HfMoSe2Te2 (space group P3m1) was studied in r2SCAN+rVV10, where its mass density equals 7.525 g/cm³, its mean nearest-neighbour (NN) spacing equals 2.669 Å, its length of lattice vector a equals 3.654 Å, its cell length c equals 13.12 Å and its mean distance between the molybdenum site and the 6 closest atoms equals 2.670 Å.

Within PET-MAD-S 1.6 (machine-learned potential), ZrNb3C2P2 (space group P3m1) is found to have an elastic tensor component C44 of 161.9 GPa, a Poisson's ratio (Hill) of 0.238, a polycrystalline longitudinal elastic wave velocity v_l of 7.263 km/s, a transverse elastic wave velocity in the polycrystal of 4.258 km/s and a θ_D from the mean sound velocity of 581.3 K.

In4AlSb5 (space group I-4m2) was studied in B3PW91, where its calculated E_gap equals 0.69 eV.

Within HSE06, Sc2InAlN4 (space group Pm) (+1% biaxial strain in the (010) plane) is found to have a calculated E_gap of 2.90 eV.

Cd5HgS4Te2 (space group P1) was studied in r2SCAN, where its CBM effective mass equals 0.10 mₑ.

Sc3Ti3In2 (space group Amm2) was studied in optB88-vdW, where its density of states within about 0.2 eV of the Fermi energy equals 1.460 states/eV per atom, its spin polarisation in the vicinity of the Fermi level equals -22.96 % and its maximum site-projected spin moment equals 0.456 Bohr magnetons.

Within B3PW91, AgCuMgSnTe4 (space group I-4) (-1% uniaxial strain along [001]) is found to have a calculated minimum vertical band gap of 1.138 eV.

Within r2SCAN+D3(BJ)-ATM, LaBiGa2O6 (space group R3) is found to have a softest optical mode frequency at q = 0 (negative if unstable) of 92.33 cm^-1, an ε_∞ (isotropic average) of 5.196, a mean long-wavelength refractive index of 2.279 and a refractive index difference n_e − n_o of -0.067.

Within r2SCAN+rVV10, BaCa2LaCu (space group P4/mmm) is found to have a ΔE_f of 0.05 eV per atom.

Within HSE06+BSE, Ca2AsPS6 (space group R3) is found to have an electron–hole binding energy of the lowest direct excitonic state of 0.743 eV and a refractive index at 589 nm including excitonic effects of 2.376.

VZn (space group P21/m) (on the lattice of VCu) was studied in PBEsol, where its room-temperature resistivity equals 27.6 micro-ohm cm.

AgZnVS3O (space group P1) was studied in PBEsol, where its mass density equals 3.824 g/cm³, its mean nearest-neighbour (NN) spacing equals 2.029 Å, its length of lattice vector a equals 5.337 Å, its lattice parameter b equals 5.728 Å, its cell length c equals 6.077 Å and its mean O–neighbor distance (2 nearest neighbors) equals 1.805 Å.